When a-SiO2 with a BiTi metal gate is calculated with r2SCAN (remark: a learned potential made the glass), the Φm,eff is 4.262 eV, the metal work function after separation from the dielectric is 4.274 eV and the unrelaxed work of adhesion is 0.101 J/m2.
We ran r²SCAN+rVV10 with HSE06 band edges on the aluminum(111)/rhombohedral perovskite-structured lanthanum aluminate (10−14) interface and found that its electron injection barrier is 1.05 eV.
When a film of barium selenide (100) on gadolinium niobate (110) is calculated with r²SCAN+rVV10 with HSE06 band edges (remark: 4f levels left out), the valence band offset ΔEv (positive if lower in the substrate) is 2.08 eV and the conduction band offset ΔEc (positive if lower in the substrate) is -0.44 eV.
When Pn-3m SiC2N4(111), distorted by relaxation, on monolayer WS2 is calculated with r²SCAN+rVV10 (remark: this method missed its lab check), the high-frequency relative permittivity ε∞ of the film's bulk crystal along the interface normal is 2.49.